| compound | symmetry | functional | mean electron mass [electron masses] |
|---|---|---|---|
| Mg3SSeTe | Cm | HISS+SOC | 0.23 |